First-principles data

wurtzite AlN (P63mc), Ge on Al's site next to interstitial H, charge 0, Cs symmetry | DFT (r2SCAN) | H–Ge bond length at the defect 1.707 angstrom | net integrated spin magnetization 0 μB